Computed values

Formula  Space group  Case  Functional  Remark  Result
ZrTiTe₄  P2/m, #10  ultrathin sheet, 1-layer-thick film  vdW-DF-cx  -  calculated band gap 0.00 eV
HZO  P2₁/m, #11  -  PBEsol  -  volume 10.9 Å³ per atom
YIn₂GaN₄  Cm, #8  neutral point defect Ga(Y), supercell of 32 atoms  r2SCAN  -  mean outward shift of the defect site's first shell of neighbours -0.214 Å; largest shift of a host atom 0.239 Å
Co2AgCu2  C2/m  (001) surface, 4.3 Å film  RPBE  doubtful: it includes the strain energy of another functional's geometry  surface energy 2.15 J/m²
IrPtSi₂  P2₁/m, #11  (010) slab, film thickness 3.6 Å  PBE  -  mean distance to the nearest neighbour 2.367 Å; distance between the film's outermost nuclei 2.434 Å; shortest distance between two atoms 2.356 Å
pyrite-type CdSe₂  -  (001) slab, film thickness 6.7 Å  PBE0@PBE  -  calculated smallest direct gap 2.590 eV
L12 TaIr3  Pm-3m  neutral Ir vacancy, 32-atom cell, Ir-rich  PBEsol  -  formation energy 3.52 eV
HgZnS₂  P6₃mc, #186  (101̄0) slab, film thickness 10.2 Å  PBEsol  -  electron affinity 4.76 eV